First-principles data

rhombohedral Li2CuAlAs2 (#160), pressurized to 2.5 GPa | PBEsol | change in volume -3.646 %
tetragonal MnAu2 (#139), pressurized to 15 GPa | PBE | change in volume -8.759 %
HfZr2Nb2N5 (R3m), at 8 GPa | r²SCAN | change in volume -2.605 %
trigonal Sb3GaAs4 (#156), pressurized to 3 GPa | PBEsol | change in volume -7.287 %